[DFT-r2SCAN] titanium diboride [P6/mmm], tin diffusion via vacancies, on Ti's site, paired with a vacancy of Ti: Bader charge on Sn at the saddle point = 1.01 e, magnetic moment of Sn at the transition state = 0 μB, relaxation volume ΔV_rel at the transition state = 11.2 Å³, closest Sn-B contact in the saddle-point configuration = 2.35 Å, closest Sn-Ti contact in the saddle-point configuration = 2.58 Å
[r2SCAN on r2SCAN+rVV10 geometries] uncovered (111) face of CoSi2 with a terminal silicon–cobalt–silicon trilayer, Sn atom (bonded to 2 Cl, and to Si of the surface) of intact adsorbed SnCl4, coverage 0.91 per nm² (remark: partly dissociated, with a bond stretched by over 18%; at best metastable, as a reacted form is lower): Bader charge on Sn in the ground state = 1.33 e, q_Bader(Sn) with the core hole (hole charge included) = 1.40 e, screening electrons gained by the adsorbate with the core hole (Bader count, which overstates charge transfer) = 0.81